gas-phase abstraction pathway from VCl4 + H to VCl3 + HCl by transition-state theory with Eckart tunneling on CCSD(T)//ωB97X-D3(BJ) (remark: not checked against measurements; its basis overbinds saddles with such heavy atoms, so the barrier is probably too low) -> log10 of the high-pressure-limit rate constant (cm³ molecule⁻¹ s⁻¹) at 100 °C -11.8, log10 of the high-pressure-limit rate constant (cm³ molecule⁻¹ s⁻¹) at 200 °C -11.3, log10 of the high-pressure-limit rate constant (cm³ molecule⁻¹ s⁻¹) at 300 °C -11.0, log10 of the high-pressure-limit rate constant (cm³ molecule⁻¹ s⁻¹) at 400 °C -10.7
a-InZnO (In:Zn = 2:1), O atom (bonded to 2 In and 2 Zn; 3.11 Å from the defect) at an O vacancy holding two H (charge +2; as one H on metal and a hydroxyl; the missing O was bonded to 1 In and 2 Zn; nearest metals Zn at 1.7 Å, In at 2.1 Å, Zn at 2.5 Å, In at 3.4 Å and In at 3.5 Å) by HSE06 on r2SCAN geometries (remark: such values missed their lab check; a learned potential made the glass; the sign means little, as η is near 1) -> ¹⁷O QCC (C_Q) 2.01 MHz
amorphous In-Ga-Zn oxide (In:Ga:Zn = 1:2:1), O atom (bonded to 1 In, 1 Ga and 2 Zn at 1.86 to 2.34 Å), defect-free, quenched sample 6 by r²SCAN (remark: such values missed their lab check; a learned potential made the glass) -> ¹⁷O QCC (C_Q) 2.30 MHz, η_Q 0.75
reaction Rh(hfac)(CO)2* → Rh(CO)2* + hfac* on Rh(111) precovered with 2.5 CH3 per nm², 1.57 nm² cell, hfac: hexafluoroacetylacetonate by rev-vdW-DF2 (remark: this method missed its lab check on clean surfaces' barriers; the barrier may be too high, as the path starts above the reactants' lowest state; the search may have missed a lower arrangement of the layer) -> activation energy from the adsorbed reactant 0.98 eV, E_a,app (from the gas-phase reactant) -2.48 eV, difference in gas-referenced transition-state energy between the covered and clean surfaces (covered − clean) 0.03 eV
Al (Fm-3m), Pd randomly substituted for Al, 2.9 defects per 100 lattice sites, static lattice, directionally averaged by LDA + Kubo-Greenwood on PBEsol geometries -> ρ_0 5.2 μΩ cm, ρ_res/c (c = defect concentration) 1.8 μΩ cm per % of sites
one adsorbed N atom on the bare (110) surface of NiAl by rev-vdW-DF2 (remark: not checked against measurements) -> ΔE_ads from the free atom (negative = exothermic) -5.536 eV
gaseous Al(GeH3)Cl2, name: dichloro(germyl)aluminium by binary-encounter-Bethe (BEB) theory on G0W0 levels//ωB97X-D3(BJ) (remark: not checked against measurements) -> total ionization cross section at an incident electron energy of 100 eV 13.4 Å², total ionization cross section at an incident electron energy of 200 eV 9.97 Å², total ionization cross section at an incident electron energy of 500 eV 5.55 Å², total ionization cross section at an incident electron energy of 1000 eV 3.29 Å²
amorphous oxide with a metal composition of In:Ga:Zn = 2:3:1, O atom (bonded to 1 In, 2 Ga and 1 Zn at 1.84 to 2.45 Å), pristine structure from quench run 5 by HSE06 on r2SCAN geometries (remark: such values missed their lab check; a learned potential made the glass) -> ¹⁷O QCC (C_Q) 3.14 MHz
the gas-phase ion-pair formation e⁻ + Y(OH)(OEt)2 → Y(OEt)2⁺ + OH⁻ + e⁻ by PBE0-D3(BJ)//ωB97X-D3(BJ) (remark: not checked against measurements) -> 0 K thermochemical limit for the reaction 8.85 eV
2-atom Ir cluster on the bare m-ZrO2(-111) surface, minimum-energy configuration found, non-reacted with the surface by HSE06+D3(BJ)//r2SCAN+rVV10 (remark: the same calculation in r2SCAN+rVV10 missed its lab check; rests on an intact structure that is metastable against reacting with the surface) -> −E_form per atom of the adsorbed cluster, relative to isolated adatoms (positive = stable) 1.03 eV, ΔE for detaching one adatom to infinite separation on the surface 2.07 eV, cohesive energy per atom of the adsorbed cluster, including its bonding to the surface, vs. free atoms (positive = bound) 3.86 eV
a-InGaO (In:Ga = 1:5), O atom (bonded to 3 Ga; 3.29 Å from the defect) at an O vacancy (charge +2; the missing O was bonded to 1 In and 2 Ga; nearest metals In at 2.3 Å, Ga at 2.5 Å, Ga at 2.9 Å, Ga at 3.1 Å and Ga at 3.3 Å) by HSE06 on r2SCAN geometries (remark: such values missed their lab check; a learned potential made the glass; includes a lasting rearrangement of the glass) -> ¹⁷O QCC (C_Q) 5.61 MHz
H-covered Co(0001) at a coverage of 14.3 H atoms/nm², starting from the clean surface, 0.63 nm² surface cell by rev-vdW-DF2//r2SCAN+rVV10 (remark: r2SCAN+rVV10 missed its lab check on level shifts) -> Φ 5.19 eV, ΔΦ relative to the unmodified surface -0.05 eV
pristine iridium (111) substrate, O atom (in O3Ru; bonded to Ru) of the adsorbed product of the step RuO4 → RuO3* + O*, at a coverage of 0.98/nm² by RPBE ΔSCF on r2SCAN+rVV10 geometries (remark: its lab check passed, but had no case like this; the product may have lower forms) -> O 1s BE (vs. E_F, one-point calibration to experiment) 529.40 eV
interstitial H in amorphous In-Ti oxide (In:Ti = 5:1), mean over sites by HSE06 (remark: a learned potential made the glass; not checked against measurements; only 6 of 18 sites gave a value) -> ΔE‡ of the lowest-barrier hop from H on metal to hydroxyl, defect charge -1 0.99 eV
gas-phase oxidative addition Ir(hfac)(CO)2 + SiH2Cl2 → IrH(SiHCl2)(hfac)(CO)2, hfac = 1,1,1,5,5,5-hexafluoropentane-2,4-dionate, hfac: hexafluoroacetylacetonate by ωB97X-D3(BJ) -> ΔS_rxn at 298 K and 1 bar -160.9 J/(mol K), ZPE contribution to the enthalpy of reaction 2.4 kJ/mol
amorphous oxide with a metal composition of In:Ga:Zn = 2:1:3, In atom (bonded to 5 O; 3.96 Å from the defect) at interstitial H (charge -1; as H on metal; nearest metals Zn at 1.7 Å, In at 1.8 Å, Zn at 2.7 Å, Zn at 2.8 Å and Zn at 3.0 Å) by HSE06 on r2SCAN geometries (remark: such values missed their lab check, which had only other elements; a learned potential made the glass; usually not the lowest form at this charge; includes a lasting rearrangement of the glass) -> QCC C_Q for In-115 55 MHz